Computed values

Within r²SCAN, tetragonal rubidium palladium arsenide RbPd2As2 in I4/mmm, #139 is found to have a mass per unit volume of 6.15 g/cc, an energy of cohesion of 3.42 eV/atom and a total DOS at the Fermi energy of 0.481 per eV per atom. tetragonal copper beryllium aluminum telluride CuBe2AlTe4 in I-42m, #121 was studied in r2SCAN+rVV10, where its mass per unit volume equals 5.20 g/cc, its energy relative to competing phases equals 17 meV atom⁻¹ and its energy of cohesion equals 3.62 eV/atom.